Relaxed structures from a DFT study of these cases:
- an Al vacancy with added 2 H near the interface of amorphous Al2O3 on amorphous InGaZnO4
- an Al vacancy near the interface of amorphous Al2O3 on amorphous InGaZnO4

They can include metastable forms and reference structures, such as a clean host or a free molecule. Learned potentials proposed many of the starting structures, and made any amorphous part.

A periodic cell (Al51Ga20H2In20O158Zn20, charge +1), relaxed in r2SCAN:
271
Lattice="11 0 0 0 11 0 0 0 25.6374" pbc="T T T"
O 0.272 9.916 0.222
O 7.572 9.508 0.267
Ga 8.221 3.739 0.351
O 5.634 7.154 0.527
In 2.527 3.958 0.552
Zn 6.864 0.27 0.658
Zn 3.607 0.546 0.728
O 8.917 5.335 1.035
Ga 5.657 5.307 1.103
In 3.551 7.535 1.096
O 1.38 7.715 1.11
In 9.415 9.113 1.125
O 5.908 3.268 1.185
In 10.927 6.136 1.191
O 3.807 5.404 1.331
O 3.088 2.226 1.642
O 9.035 2.646 1.603
O 3.347 9.765 1.557
O 0.405 0.947 1.748
Zn 10.936 2.861 1.69
Zn 1.48 9.661 1.83
O 5.581 0.356 2.141
O 0.887 4.447 2.193
O 9.687 7.507 2.533
Ga 5.785 2.113 2.573
O 8.838 10.525 2.622
O 6.391 5.611 2.854
Zn 8.426 5.808 2.906
O 4.385 7.738 3.08
Ga 10.421 0.295 3.153
Ga 2.884 2.026 3.443
In 4.373 9.922 3.431
Zn 8.819 2.845 3.525
O 0.456 9.707 3.497
O 1.144 6.706 3.667
O 7.134 1.975 3.825
O 4.619 2.708 3.895
Zn 5.015 4.735 4.018
Ga 1.335 4.854 3.984
Ga 10.812 7.941 3.957
O 2.947 0.339 4.1
O 9.291 4.567 4.184
Zn 2.962 7.125 4.297
In 6.121 7.419 4.293
O 10.063 1.526 4.43
O 1.66 2.982 4.366
O 6.177 9.504 4.375
In 7.641 10.973 4.452
O 3.212 5.187 4.57
O 8.002 6.99 5.007
Zn 1.679 10.15 5.013
O 3.086 8.845 5.139
Ga 5.755 2.406 5.515
O 6.211 4.218 5.506
Zn 0.108 2.741 5.644
O 10.77 8.099 5.746
O 8.976 10.187 5.837
O 0.798 4.834 5.864
In 8.297 5.056 5.91
O 6.735 0.992 6.132
O 5.138 6.819 6.08
In 2.763 3.998 6.338
O 4.146 2.297 6.542
Zn 0.358 6.49 6.703
In 8.789 8.256 6.668
O 1.037 10.693 6.769
In 4.032 8.318 6.94
Zn 2.787 0.875 7.084
O 9.761 2.484 7.135
In 9.978 0.362 7.222
O 1.495 2.479 7.154
Zn 5.656 5.346 7.332
O 9.465 6.29 7.335
O 4.249 10.409 7.376
O 1.897 7.566 7.565
O 7.479 4.455 7.732
O 7.028 8.833 7.763
Ga 0.981 9.157 7.824
In 6.397 10.878 7.85
O 3.978 4.497 7.979
O 10.233 8.97 8.405
In 8.051 2.582 8.49
Ga 4.358 2.715 8.501
O 8.376 0.381 8.603
O 6.044 1.963 8.657
In 0.274 3.078 8.765
Zn 8.546 5.587 8.952
O 4.268 8.323 9.049
O 3.277 1.2 9.089
O 5.962 6.029 9.23
O 10.88 1.036 9.344
O 2.008 9.709 9.348
Ga 3.901 10.214 9.286
Zn 2.34 7.559 9.548
O 9.472 3.91 9.56
In 6.375 8.079 9.579
Zn 1.595 0.496 9.983
O 1.722 3.932 9.963
Ga 10.047 8.003 10.021
O 5.613 10.571 9.981
O 8.403 7.115 10.148
Ga 4.725 5.253 10.325
O 0.528 6.969 10.324
O 4.532 3.38 10.373
In 9.321 0.315 10.591
Zn 5.938 1.544 10.624
O 7.907 1.885 10.719
O 3.25 6.4 10.777
Ga 2.852 2.986 11.15
O 9.903 9.435 11.239
O 2.086 1.385 11.594
In 9.117 3.297 11.575
In 1.31 5.415 11.56
O 6.058 8.351 11.655
O 3.554 9.358 11.849
Ga 4.375 7.533 11.938
O 5.452 5.845 11.998
Zn 7.425 6.522 11.954
O 0.005 3.719 12.097
Zn 5.336 10.247 12.23
O 5.196 1.264 12.374
O 10.083 1.14 12.543
O 2.85 4.181 12.529
O 8.152 4.81 12.576
Ga 0.918 1.225 12.971
Ga 9.987 8.866 13.014
O 8.428 7.814 13.101
O 0.72 8.183 13.254
Ga 2.399 9.103 13.264
Zn 4.287 5.035 13.415
O 3.424 7.307 13.5
O 0.714 5.527 13.678
Ga 5.837 2.182 13.784
O 7.683 2.236 13.775
Al 0.102 3.926 13.841
O 1.488 10.71 13.839
Al 7.857 4.014 14.106
O 6.303 10.056 14.053
O 5.932 4.089 14.24
O 0.99 2.48 14.304
Ga 7.241 8.478 14.283
O 9.562 10.028 14.389
Al 0.612 6.968 14.609
In 9.252 1.103 14.672
O 9.568 3.612 14.705
O 3.028 9.187 15.122
O 5.929 7.333 15.166
Al 3.562 7.45 15.32
O 5.269 1.432 15.415
O 4.056 5.656 15.414
O 10.194 7.421 15.388
O 7.663 5.021 15.632
Al 1.829 10.412 15.579
Al 6.165 10.874 15.62
O 1.924 6.737 15.738
Al 5.769 5.499 15.809
O 3 3.355 15.882
Al 9.774 8.993 15.853
O 7.789 0.36 16.131
Al 1.365 2.448 16.092
Al 2.42 5.03 16.108
O 8.007 8.663 16.08
O 2.212 0.922 16.328
O 10.535 1.813 16.445
O 0.646 4.203 16.368
O 0.359 9.739 16.401
Al 4.491 2.672 16.497
Al 9.831 3.514 16.551
O 8.737 5.15 16.672
Al 6.515 8.063 16.783
O 5.533 9.641 16.756
O 5.596 4.003 16.935
O 8.09 2.758 17.149
O 3.929 7.648 17.265
O 6.474 6.362 17.434
Al 7.252 4.234 17.468
Al 7.867 1.116 17.712
Al 4.167 9.297 17.791
O 2.678 10.105 17.798
O 2.475 5.226 17.896
O 4.197 1.825 17.991
O 1.485 2.505 18.119
Al 0.922 9.54 18.073
Al 2.561 0.963 18.195
Al 2.748 6.878 18.34
Al 1.011 4.312 18.418
O 10.201 3.457 18.459
O 1.323 7.882 18.535
O 6.454 0.506 18.623
Al 10.841 1.745 18.626
O 7.039 8.473 18.646
H 7.995 8.651 18.558
O 9.27 0.796 18.734
O 10.798 5.729 18.704
O 10.089 9.008 18.67
O 0.766 0.14 18.872
O 7.643 4.735 19.132
Al 7.112 6.529 19.084
Al 10.724 7.397 19.254
Al 9.438 4.799 19.387
Al 5.053 1.463 19.508
O 4.662 9.258 19.562
O 8.795 6.872 19.744
Al 9.504 10.345 19.697
Al 6.363 10.024 19.825
O 3.267 0.766 19.966
O 3.435 6.763 19.982
O 1.647 4.368 20.313
O 5.899 6.266 20.311
O 5.952 2.817 20.432
O 0.385 1.9 20.469
O 7.988 10.177 20.505
Al 0.961 0.189 20.75
H 8.788 7.065 20.692
Al 4.866 7.705 20.795
O 1.961 9.667 20.808
O 5.57 0.346 20.887
Al 5.935 4.563 20.95
Al 2.842 5.485 21.033
O 0.091 7.343 20.979
Al 3.67 10.297 21.005
O 9.771 4.596 21.058
O 10.412 10.382 21.143
Al 1.233 3.032 21.447
O 6.27 8.708 21.399
O 4.226 4.527 21.625
Al 6.566 1.662 21.836
Al 1.589 8.159 21.79
Al 0.095 5.72 21.92
O 3.66 8.428 21.962
Al 7.582 9.624 22.148
O 1.86 6.342 22.221
O 8.214 2.35 22.269
O 7.123 4.874 22.3
O 2.625 2.444 22.467
Al 8.783 4.182 22.475
O 1.012 0.411 22.558
O 0.519 4.032 22.702
O 3.843 10.943 22.755
Al 10.587 10.248 22.921
O 6.952 0.107 22.994
Al 4.036 3.356 22.953
O 9.031 9.069 23.002
O 5.561 2.466 23.087
O 9.724 5.974 23.072
Al 2.457 0.861 23.332
O 5.011 6.514 23.314
O 0.706 8.816 23.274
Al 4.133 7.968 23.609
Al 6.515 5.811 23.714
Al 5.317 10.851 23.737
Al 9.249 7.474 23.82
Al 8.698 1.733 23.888
O 9.983 0.539 24.187
O 9.304 3.548 24.189
O 7.54 7.188 24.202
O 5.37 9.148 24.238
Al 0.087 3.924 24.38
O 4.004 3.504 24.7
O 2.816 8.05 24.729
O 2.167 0.559 24.998
Al 5.69 2.708 25.006
O 6.61 4.612 25.039
Al 1.028 8.382 25.024
O 5.167 0.879 25.158
O 7.472 1.98 25.157
O 0.961 5.164 25.234
Al 6.558 8.268 25.225
O 10.234 7.676 25.265
O 0.557 2.57 25.372
Al 0.461 0.745 25.537

A periodic cell (Al51Ga20H2In20O158Zn20, charge +1), relaxed in r2SCAN:
271
Lattice="11 0 0 0 11 0 0 0 25.6374" pbc="T T T"
O 7.583 9.489 0.235
Ga 8.307 3.779 0.341
O 0.288 9.948 0.287
In 2.58 3.975 0.507
Zn 6.956 0.249 0.719
Zn 3.539 0.556 0.707
O 5.728 7.192 0.66
Ga 5.707 5.312 1.097
O 8.993 5.356 1.1
In 3.601 7.53 1.071
O 1.415 7.741 1.144
In 9.423 9.103 1.052
O 5.878 3.244 1.196
In 10.971 6.169 1.15
O 3.854 5.404 1.34
O 9.102 2.688 1.617
Zn 0.002 2.945 1.629
O 3.358 9.831 1.618
O 3.107 2.225 1.657
O 0.43 1.026 1.753
Zn 1.485 9.643 1.87
O 0.955 4.514 2.181
O 5.844 0.302 2.388
O 8.804 10.634 2.449
O 9.671 7.569 2.542
Ga 5.812 2.136 2.592
O 6.419 5.571 2.878
Zn 8.478 5.846 2.957
Ga 10.381 0.331 3.074
O 4.317 7.717 3.089
Ga 2.861 2.043 3.45
Zn 8.874 2.902 3.515
O 0.413 9.762 3.512
In 4.288 9.896 3.511
O 1.07 6.742 3.742
O 7.177 2.124 3.842
O 4.613 2.71 3.906
Zn 5.002 4.719 3.976
Ga 1.357 4.899 3.981
Ga 10.751 8.01 3.985
In 7.39 10.932 4.125
O 2.935 0.391 4.204
O 9.397 4.574 4.254
Zn 2.897 7.143 4.274
In 6.057 7.341 4.284
O 1.644 3.034 4.352
O 10.123 1.491 4.48
O 6.041 9.402 4.485
O 3.228 5.211 4.587
O 7.96 6.921 4.985
Zn 1.617 10.204 5.049
O 2.982 8.856 5.14
O 8.793 10.059 5.443
Ga 5.767 2.448 5.493
O 6.199 4.265 5.54
Zn 0.165 2.965 5.654
O 10.691 8.16 5.793
O 6.617 0.907 5.942
O 0.885 4.917 5.926
In 8.311 5.019 5.946
O 5.09 6.841 6.122
In 9.799 0.545 6.439
In 2.834 4.085 6.405
O 4.195 2.376 6.597
In 8.691 8.254 6.584
Zn 0.316 6.552 6.735
O 0.837 10.757 6.746
In 3.906 8.299 6.942
O 9.794 2.621 7.038
Zn 2.805 0.934 7.067
O 1.562 2.523 7.16
Zn 5.702 5.396 7.336
O 4.181 10.4 7.321
O 9.426 6.318 7.359
O 1.778 7.688 7.605
In 6.371 10.837 7.666
O 7.489 4.43 7.784
O 7.077 8.839 7.798
Ga 0.818 9.284 7.889
O 8.471 0.418 8.096
O 4.045 4.539 8.089
In 8.131 2.556 8.475
Ga 4.45 2.702 8.543
O 6.119 1.881 8.633
O 10.14 9.026 8.664
In 0.297 3.029 8.76
Zn 8.599 5.546 8.996
O 3.362 1.169 9.103
O 4.236 8.319 9.059
O 5.99 6.118 9.222
Ga 3.903 10.211 9.234
O 1.973 9.763 9.339
O 10.961 1.165 9.636
O 9.506 3.833 9.631
Zn 2.257 7.614 9.57
In 6.373 8.144 9.638
O 5.72 10.409 9.84
In 9.393 10.875 9.905
O 1.764 3.824 10.008
Zn 1.685 0.538 10.074
Ga 4.681 5.269 10.184
O 8.364 7.055 10.245
O 0.506 6.851 10.31
Ga 10.035 7.902 10.253
O 4.613 3.399 10.37
O 8.104 1.488 10.531
Zn 6.147 1.313 10.553
O 3.211 6.382 10.722
Ga 3 2.957 11.205
O 9.859 9.427 11.321
In 1.277 5.258 11.499
In 9.247 2.826 11.593
O 2.307 1.336 11.696
O 3.478 9.351 11.74
O 5.447 5.867 11.909
Zn 7.467 6.101 11.856
Ga 4.308 7.485 11.866
O 5.981 8.45 11.886
O 5.178 1.235 12.199
Zn 5.129 10.313 12.245
O 0.103 3.294 12.261
O 8.205 4.437 12.414
O 2.868 4.197 12.554
O 10.189 0.801 12.708
Ga 0.935 1.465 12.881
Ga 10.581 9.88 13.004
O 8.132 7.416 13.217
O 0.744 8.311 13.151
Ga 2.447 9.103 13.253
Zn 4.376 4.971 13.422
O 0.387 5.523 13.376
O 3.506 7.392 13.494
Ga 5.808 2.033 13.692
O 7.667 2.026 13.68
Ga 6.662 8.362 13.725
O 1.331 10.687 13.787
H 8.781 7.201 13.948
Al 7.774 3.842 14.016
Al 0.1 3.9 14.031
O 5.897 3.868 13.998
O 6.165 10.098 14.046
Al 0.497 6.964 14.32
O 1.028 2.414 14.38
O 9.449 9.984 14.457
O 9.456 3.438 14.694
In 9.208 1.075 14.8
O 10.018 7.321 15.084
O 3.025 9.236 15.084
Al 3.46 7.463 15.327
O 6.078 7.477 15.283
O 5.198 1.417 15.369
O 7.577 5.073 15.412
O 4.113 5.724 15.389
O 1.822 6.683 15.453
Al 1.802 10.41 15.587
Al 6.086 10.873 15.64
Al 9.858 8.879 15.753
O 2.997 3.402 15.895
O 0.558 4.254 15.9
Al 2.311 5.04 16.04
Al 5.803 5.688 15.96
Al 1.37 2.482 16.118
O 7.703 0.344 16.172
O 2.172 0.922 16.328
O 0.385 9.601 16.377
Al 4.496 2.707 16.477
Al 9.76 3.557 16.53
O 10.513 1.86 16.551
O 8.539 5.072 16.557
O 8.41 8.686 16.776
O 5.527 9.63 16.78
O 5.609 4.051 16.884
Al 6.666 8.171 16.951
O 8.041 2.745 17.228
O 3.754 7.636 17.222
O 6.515 6.389 17.472
Al 7.202 4.218 17.608
H 8.755 8.743 17.697
Al 7.813 1.097 17.767
O 2.251 5.265 17.808
Al 4.152 9.247 17.82
O 2.662 10.081 17.775
O 4.195 1.837 17.974
O 1.469 2.594 18.049
Al 0.884 9.532 18.119
Al 2.544 0.959 18.184
O 10.244 3.73 18.34
Al 2.657 6.856 18.382
Al 10.806 1.807 18.542
O 1.221 7.837 18.558
O 6.413 0.484 18.655
O 0.798 0.214 18.797
O 9.252 0.844 18.762
Al 1.172 4.253 18.823
O 6.831 8.463 18.772
O 10.15 9.1 18.797
Al 7.21 6.7 19.125
O 9.001 6.672 19.168
O 7.517 4.675 19.286
Al 10.649 7.421 19.438
Al 5.037 1.451 19.524
Al 9.426 4.929 19.453
O 0.218 5.62 19.622
O 4.551 9.273 19.605
Al 6.361 9.929 19.821
Al 9.442 10.395 19.758
O 3.507 6.674 19.913
O 3.214 0.809 19.965
O 0.411 2.007 20.367
O 2.127 4.066 20.355
O 5.997 6.329 20.374
O 5.949 2.761 20.48
O 7.944 10.249 20.576
Al 0.979 0.263 20.686
Al 4.879 7.718 20.735
O 1.961 9.713 20.829
O 5.497 0.3 20.901
Al 6.115 4.577 20.852
Al 3.692 10.338 20.998
O 9.605 4.525 21.1
Al 2.977 5.445 21.074
O 10.922 7.589 21.17
O 10.411 10.534 21.152
Al 1.366 2.923 21.508
O 6.223 8.734 21.459
O 4.412 4.596 21.711
Al 0.021 5.733 21.721
Al 1.56 8.193 21.806
Al 6.562 1.594 21.856
O 1.799 6.33 22.04
O 3.632 8.309 21.963
Al 7.577 9.602 22.181
O 8.206 2.293 22.326
O 7.12 4.822 22.37
O 1.031 0.595 22.492
Al 8.751 4.113 22.529
O 2.757 2.451 22.557
O 0.549 4.012 22.601
O 3.841 10.878 22.803
Al 10.613 10.312 22.899
O 6.946 0.073 23.04
Al 4.172 3.381 22.974
O 9.07 9.102 23.016
O 9.822 5.91 23.119
O 5.598 2.356 23.17
Al 2.492 0.862 23.333
O 0.796 8.966 23.317
O 5.009 6.484 23.603
Al 4.14 7.961 23.615
Al 6.553 5.792 23.745
Al 9.312 7.46 23.746
Al 5.324 10.834 23.789
Al 8.703 1.7 23.928
O 10.029 0.55 24.221
O 9.333 3.521 24.227
O 7.594 7.184 24.18
Al 0.131 3.993 24.288
O 5.364 9.13 24.276
O 4.1 3.513 24.733
O 2.832 8.074 24.76
O 2.146 0.54 24.986
Al 1.058 8.446 25.037
Al 5.721 2.632 25.061
O 6.719 4.636 25.124
O 7.506 1.946 25.224
O 1.026 5.188 25.206
O 10.293 7.692 25.224
Al 6.576 8.232 25.207
O 5.192 0.812 25.279
O 0.61 2.627 25.332
Al 0.46 0.788 25.536

A periodic cell (Al51Ga20H2In20O158Zn20, charge +2, net moment 1 μB), relaxed in r2SCAN:
271
Lattice="11 0 0 0 11 0 0 0 25.6374" pbc="T T T"
O 7.605 9.47 0.21
O 0.286 9.912 0.298
Ga 8.311 3.746 0.359
In 2.586 3.962 0.544
Zn 3.54 0.53 0.723
O 5.749 7.166 0.688
Zn 6.992 0.222 0.768
Ga 5.715 5.286 1.113
O 9.004 5.329 1.092
In 3.605 7.509 1.109
In 9.429 9.066 1.063
O 5.869 3.219 1.199
In 10.977 6.136 1.153
O 1.412 7.713 1.153
O 3.863 5.388 1.358
O 9.115 2.659 1.623
O 3.355 9.798 1.623
O 3.095 2.196 1.665
Zn 0.018 2.9 1.671
O 0.433 0.979 1.774
Zn 1.484 9.615 1.895
O 0.97 4.486 2.176
O 5.829 0.281 2.386
O 8.783 10.617 2.433
O 9.672 7.536 2.538
Ga 5.799 2.114 2.6
O 6.427 5.542 2.886
Zn 8.477 5.82 2.957
Ga 10.362 0.296 3.088
O 4.317 7.693 3.112
Ga 2.852 2.022 3.464
Zn 8.87 2.882 3.527
O 0.395 9.729 3.517
In 4.279 9.873 3.53
O 1.073 6.716 3.736
O 7.173 2.102 3.835
O 4.603 2.691 3.913
Zn 5.003 4.703 3.988
Ga 1.356 4.877 3.988
Ga 10.747 7.974 3.992
In 7.381 10.919 4.139
O 2.92 0.366 4.205
O 9.402 4.558 4.25
O 1.615 3.011 4.34
Zn 2.896 7.117 4.304
In 6.064 7.324 4.297
O 10.108 1.47 4.479
O 6.038 9.386 4.491
O 3.224 5.184 4.594
O 7.968 6.908 4.989
O 2.974 8.838 5.147
Zn 1.601 10.179 5.058
O 8.797 10.049 5.439
Ga 5.756 2.439 5.504
O 6.202 4.251 5.541
Zn 0.167 2.951 5.665
O 10.693 8.144 5.794
O 6.604 0.897 5.942
O 0.885 4.909 5.934
In 8.323 5.006 5.949
O 5.077 6.826 6.123
In 9.794 0.537 6.443
In 2.831 4.09 6.429
O 4.185 2.377 6.605
In 8.695 8.247 6.59
O 0.833 10.754 6.749
Zn 0.319 6.543 6.751
O 9.788 2.619 7.036
In 3.908 8.293 6.951
Zn 2.8 0.928 7.075
O 1.559 2.521 7.17
Zn 5.709 5.391 7.335
O 4.174 10.394 7.327
O 9.428 6.311 7.365
O 1.777 7.686 7.611
In 6.364 10.832 7.669
O 7.488 4.429 7.783
O 7.071 8.835 7.789
Ga 0.817 9.283 7.896
O 8.464 0.417 8.093
O 4.05 4.542 8.104
In 8.127 2.556 8.472
Ga 4.448 2.698 8.55
O 6.116 1.879 8.627
O 10.135 9.026 8.658
In 0.292 3.035 8.765
Zn 8.588 5.55 8.999
O 3.364 1.167 9.108
O 4.237 8.316 9.068
O 5.997 6.12 9.221
Ga 3.9 10.206 9.243
O 1.969 9.763 9.345
O 10.958 1.172 9.641
O 9.499 3.839 9.631
Zn 2.251 7.615 9.574
In 6.377 8.147 9.634
O 5.721 10.406 9.844
In 9.388 10.884 9.901
O 1.759 3.835 10.012
Zn 1.685 0.543 10.071
Ga 4.675 5.273 10.166
O 8.359 7.065 10.246
Ga 10.031 7.908 10.249
O 0.502 6.859 10.319
O 4.615 3.404 10.375
Zn 6.145 1.315 10.546
O 8.099 1.497 10.525
O 3.208 6.382 10.724
Ga 3 2.97 11.202
O 9.853 9.435 11.313
In 1.273 5.269 11.503
In 9.23 2.844 11.586
O 2.302 1.353 11.691
O 3.484 9.358 11.727
O 5.444 5.875 11.903
Zn 7.461 6.117 11.851
Ga 4.309 7.491 11.856
O 5.981 8.457 11.892
O 5.172 1.244 12.19
Zn 5.135 10.323 12.237
O 0.09 3.311 12.266
O 8.216 4.465 12.424
O 2.857 4.196 12.567
O 10.175 0.823 12.691
Ga 0.917 1.501 12.853
Ga 10.575 9.9 12.983
O 8.129 7.424 13.224
O 0.735 8.325 13.153
Ga 2.442 9.108 13.228
Zn 4.368 4.989 13.407
O 0.388 5.535 13.388
O 3.499 7.399 13.485
Ga 5.806 2.062 13.666
O 7.663 2.059 13.654
Ga 6.663 8.379 13.719
O 1.326 10.708 13.742
Al 0.089 3.912 14.034
O 5.893 3.898 14.015
Al 7.774 3.868 14.018
H 8.775 7.206 13.954
O 6.18 10.115 14.046
Al 0.493 6.981 14.324
O 0.982 2.401 14.392
O 9.438 10.014 14.435
O 9.447 3.444 14.715
In 9.208 1.108 14.763
O 10.019 7.34 15.098
O 3.014 9.26 15.067
O 5.203 1.441 15.343
Al 3.456 7.485 15.313
O 6.062 7.491 15.28
O 7.583 5.096 15.421
O 4.097 5.741 15.399
O 1.817 6.71 15.465
Al 1.79 10.452 15.516
Al 6.101 10.905 15.63
Al 9.847 8.911 15.726
O 2.986 3.423 15.896
O 0.555 4.272 15.897
Al 5.794 5.705 15.944
Al 2.297 5.06 16.04
Al 1.363 2.5 16.119
O 7.714 0.409 16.165
O 2.164 0.934 16.32
O 0.38 9.651 16.33
Al 4.508 2.737 16.437
Al 9.771 3.598 16.546
O 10.519 1.9 16.601
O 8.559 5.12 16.557
O 8.389 8.724 16.745
O 5.539 9.665 16.779
O 5.613 4.073 16.879
Al 6.658 8.187 16.932
O 3.767 7.664 17.217
O 8.073 2.807 17.279
O 6.519 6.399 17.47
Al 7.205 4.282 17.597
H 8.734 8.806 17.663
Al 7.841 1.145 17.763
O 2.19 5.29 17.825
Al 4.166 9.274 17.817
O 2.678 10.103 17.796
O 4.224 1.852 17.926
Al 0.892 9.558 18.049
O 1.481 2.609 18.064
Al 2.569 0.986 18.155
Al 2.643 6.888 18.344
O 10.292 3.842 18.361
Al 10.831 1.798 18.533
O 1.183 7.843 18.456
O 6.448 0.518 18.658
O 10.124 9.126 18.732
O 0.81 0.203 18.795
O 9.266 0.871 18.781
Al 1.131 4.266 18.835
O 6.827 8.482 18.762
Al 7.185 6.726 19.131
O 8.981 6.708 19.239
O 7.507 4.719 19.295
Al 10.634 7.464 19.348
Al 5.074 1.515 19.473
Al 9.379 4.948 19.506
O 4.561 9.314 19.619
Al 9.455 10.407 19.744
O 0.159 5.713 19.786
Al 6.383 9.948 19.805
O 3.24 0.914 19.933
O 3.458 6.715 19.893
O 0.409 1.977 20.36
O 2.038 4.096 20.394
O 5.958 6.354 20.373
O 5.931 2.799 20.485
O 7.966 10.252 20.584
Al 1.019 0.248 20.666
Al 4.851 7.748 20.735
O 5.503 0.345 20.875
Al 6.061 4.606 20.857
O 2.108 9.796 20.885
O 0.098 7.944 21.027
Al 3.778 10.507 20.952
O 9.616 4.325 21.094
Al 2.92 5.493 21.055
O 10.489 10.418 21.123
Al 1.388 2.838 21.525
O 6.201 8.762 21.456
O 4.346 4.635 21.709
Al 0.032 5.469 21.731
Al 6.514 1.588 21.873
Al 1.729 8.294 21.865
O 1.641 6.389 21.955
O 3.618 8.134 22.037
Al 7.571 9.6 22.184
O 8.183 2.192 22.324
O 7.116 4.794 22.348
O 1.029 0.65 22.47
Al 8.672 3.951 22.473
O 2.803 2.421 22.551
O 0.591 3.942 22.64
O 3.872 10.86 22.793
O 9.852 6.03 22.925
Al 10.633 10.305 22.905
O 6.909 0.048 23.048
Al 4.166 3.414 22.996
O 9.087 9.102 22.985
O 5.611 2.411 23.178
Al 2.507 0.836 23.337
O 0.849 9.003 23.333
O 5.038 6.383 23.681
Al 9.33 7.466 23.724
Al 4.17 7.853 23.679
Al 6.604 5.745 23.769
Al 5.318 10.763 23.831
Al 8.687 1.636 23.946
O 10.031 0.511 24.211
O 9.325 3.505 24.172
O 7.623 7.156 24.181
Al 0.132 3.895 24.322
O 5.368 9.061 24.294
O 4.083 3.496 24.754
O 2.832 8.003 24.775
O 2.149 0.492 24.981
Al 5.71 2.606 25.073
O 6.75 4.592 25.136
Al 1.067 8.419 25.053
O 7.51 1.911 25.239
O 1.006 5.128 25.198
O 10.311 7.664 25.199
Al 6.602 8.19 25.229
O 5.185 0.788 25.275
O 0.585 2.554 25.356
Al 0.469 0.736 25.564
